DFT results

crystal  case  functional  remark  initial-state O 1s core-level binding energy shift relative to the O average in the defect-free film [eV]  O 1s binding energy shift in the initial-state approximation, relative to the same atom without the defect [eV]
a-InGaZnO4 obtained at a quenching rate of 270 K ps⁻¹  O atom (bonded to 3 In and 1 Zn; to 2 In and 2 Zn without the defect; 3.78 Å from the defect) at an O vacancy (charge +2; the missing O was bonded to 1 In, 1 Ga and 2 Zn; nearest metals Zn at 1.6 Å, In at 2.3 Å, Zn at 2.3 Å, Ga at 2.7 Å and In at 3.4 Å)  r2SCAN  not checked against measurements; a learned potential made the glass; without the cell's charged background, about 0.2 eV higher per unit of positive charge; with the core hole its sign may differ  -0.33  0.12